[HSE06 hybrid DFT] bixbyite In2O3 [#206], O-Ti pair (O_i–Ti_In), charge +2, spin 1/2, on the In site with 6 O at a mean 2.19 Å, about C1 symmetry, nucleus: In with 6 O at 2.10 to 2.31 Å, 4.52 Å from the atom with the most spin: ¹¹⁵In nuclear quadrupole coupling constant = 202 MHz, electric field gradient asymmetry parameter = 0.39, atomic spin population (Voronoi partitioning) = -0.001 electrons